First-principles data

1. Mo2V2Se3Te5, 2D sheet: PBE+D3(BJ) DOS near EF (about ±0.2 eV) 0.498 states/eV per atom
2. ThSi2 [Fm-3m]: DFT (PBEsol) DOS near EF (about ±0.2 eV) 0.749 states/eV per atom, ΔE relative to I41/amd 883.1 meV per atom
3. Ag5NiSn2 [Pm], +1% biaxial strain in the (100) plane: DFT (PBEsol) DOS near EF (about ±0.2 eV) 0.383 states/eV per atom, strain energy Es 1.309 meV per atom, mean in-plane stress σ∥ (positive = tensile) 1.159 GPa
4. Nb6AlIn [Pm-3]: DFT (PBEsol) DOS near EF (about ±0.2 eV) 1.423 states/eV per atom
5. Pd4Se [P-42_1c]: LDA (VWN) DOS near EF (about ±0.2 eV) 0.477 states/eV per atom
6. rutile NbO2, at 6 GPa: DFT (PBE) DOS near EF (about ±0.2 eV) 0.516 states/eV per atom, ΔH relative to the CaF₂-type structure -130.9 meV per atom
7. AgAlTe2 [P-3m1]: DFT (PBE) DOS near EF (about ±0.2 eV) 0.168 states/eV per atom, mean Fermi velocity ⟨vF⟩ 4.859 10⁵ m/s, Hill shear modulus 10.87 GPa, Hill Young's modulus EH 30.53 GPa, elastic stiffness coefficient c11 77.72 GPa, elastic stiffness coefficient c12 43.47 GPa
8. CoAgAlSb [Pmn2_1]: PW91 DOS near EF (about ±0.2 eV) 0.552 states/eV per atom